First-principles data

Formula & Space group & Case & Method & Remark & Result & measured \\
\hline
Li4Cs2AsSb & Pmm2 & - & WC & - & electron effective mass m* 0.20 m0 & - \\
Li2BaSiO4 & I-42m & - & DD-r²SCANH & - & computed E_gap 8.23 eV & - \\
NiV4 & C2/m & +1.5% biaxial strain in the (001) plane & MEAM (force field) & without LO-TO splitting & maximum zone-center phonon frequency (no LO-TO splitting) 300 cm-1 & - \\
1T-titanium diselenide & P-3m1 & - & LDA & - & density of electronic states g(E) within roughly 0.4 eV on either side of the Fermi level 0.377 states/eV per atom & - \\
HfHgN2 & R-3m & - & GGA-PBEsol & - & E_f -0.78 eV atom⁻¹ & - \\
NaBr & P42/mnm & - & GGA-PBEsol & - & theoretical density 2.351 g/cm^3; average nearest-neighbor distance 2.815 Å; length of lattice vector a 7.796 Å; c 4.783 Å; mean distance between the sodium site and the 4 closest atoms 2.832 Å & NaBr (rock salt, Fm-3m): density 3.205 g/cm³ (295 K, X-ray density) \\
AuAgCs2Te2 & P-6m2 & +0.5% uniaxial strain along [0001] & PET-OMat-S+D3(BJ) (machine-learned potential) & - & volume per atom 36.6 Å³ per atom & - \\
LaInO & P4/nmm & - & HSE & doubtful & density of electronic states g(E) within roughly 0.2 eV on either side of the Fermi level 0.440 states/eV per atom & - \\
Pd2Ta5 & I4/mmm & +0.8% biaxial strain in the (001) plane & GGA-PBEsol & - & softest optical mode frequency at q = 0 (negative if unstable) 67.32 cm-1 & - \\
InCuNi2 & I4/mmm & - & HSE & - & E_f -0.10 eV atom⁻¹ & - \\
BiLi2SbS4 & P2/m & - & r²SCAN & - & E_f -0.81 eV atom⁻¹ & - \\
LuNiGa & P-6m2 & - & optPBE-vdW & - & density of electronic states g(E) within roughly 0.2 eV on either side of the Fermi level 0.705 states/eV per atom; mean Fermi velocity ⟨v_F⟩ 4.612 10⁵ m/s & - \\
Ga2S2Se & Imm2 & - & LDA & - & E_f -0.68 eV atom⁻¹ & - \\
ordered Sn0.25Si0.75 & P-3m1 & at 3 GPa & HSE & - & computed E_gap 0.40 eV & - \\
ordered ZnS0.75Te0.25 & P3m1 & - & r²SCAN & - & volume per atom 21.7 Å³ per atom & - \\
ordered Al0.25Ga0.75Sb & P-43m & - & r²SCAN & - & largest normal-mode wavenumber at the simulation cell's Brillouin-zone center 316.0 cm-1; enthalpy of mixing ΔH_mix from the F-43m end members GaSb and AlSb 3.129 meV/atom & - \\
Zn2AuMg & I-4m2 & - & WC & - & density of electronic states g(E) within roughly 0.2 eV on either side of the Fermi level 0.244 states/eV per atom; mean Fermi velocity ⟨v_F⟩ 10.71 10⁵ m/s & - \\
Si5C & I-4m2 & - & r²SCAN & - & volume per atom 16.5 Å³ per atom & - \\
CsCdSb & P4/nmm & on the lattice of CsCdAs & r²SCAN & without LO-TO splitting & maximum zone-center phonon frequency (no LO-TO splitting) 160 cm-1 & - \\
PtPdBr6 & R-3 & - & PET-OMat-S (machine-learned potential) & - & bulk modulus B 24 GPa & - \\
bismuth selenobromide (BiSeBr) & P63mc & +2.25% biaxial strain in the (0001) plane, other dimensions held & HSE06+D3 & - & softest optical mode frequency at q = 0 (negative if unstable) 14.97 cm-1 & - \\
RbGeP & R3m & - & GGA-PBEsol & - & softest optical mode frequency at q = 0 (negative if unstable) 73.39 cm-1 & - \\
Cu3Rh2 & I4/mmm & - & LDA & doubtful & net magnetization 0.00 μB per atom & - \\
BeCsP & P-6m2 & - & HSE & - & computed minimum direct energy gap 1.925 eV & - \\
Nb7Ge & Pm-3 & - & GGA-PBEsol & - & ν (Hill average) 0.329; longitudinal wave velocity of the polycrystalline aggregate 5.667 km/s; transverse wave speed c_T in a polycrystalline solid 2.863 km/s; θ_D from the mean sound velocity 369.7 K & - \\
In2Al3As3Bi2 & R3m & - & HSE & - & computed E_gap 0.00 eV & - \\
SrCa3Pb2Sn2O12 & P1 & - & GGA-PBEsol & - & average electronic part of the relative permittivity 5.300; n_∞ (orientational average) 2.302 & - \\
GaAlS2Se & Cm & - & vdW-DF2 & - & volume per atom 24.7 Å³ per atom & - \\
Tl2TeCl2Br4 & I4/m & - & r²SCAN & - & softest optical mode frequency at q = 0 (negative if unstable) -26.97 cm-1 & - \\
CoCuSr2Si2 & P-4m2 & - & SevenNet-0 (machine-learned potential) & without LO-TO splitting & maximum zone-center phonon frequency (no LO-TO splitting) 369 cm-1 & - \\
TaY3S7 & Cmcm & - & r²SCAN+D3(BJ) & doubtful & electron effective mass m* 0.43 m0 & - \\
Hf3S3SeTe2 & P31m & +1.12% shear strain between [11-20] and [0001] & HSE06+D3(BJ) & - & computed minimum direct energy gap 1.577 eV; strain-induced change in total energy 0.154 meV/atom; shearing stress (τ) 0.180 GPa & - \\